Calculated properties

When Ba8Mg2Au (C2/m, monoclinic) is calculated with r2SCAN, the total spin moment M_spin with spin–orbit coupling (SOC) is 1.52 μB per formula unit.
We ran r2SCAN on Mg3Pt4In (I4/mmm, tetragonal) and found that its EFG V_zz (In) is -3.54 ×10²¹ V/m², its quadrupole asymmetry parameter for indium is 0.00, its abs(C_Q) for In is 66.0 MHz and its highest ν_NQR(In) is 11.0 MHz.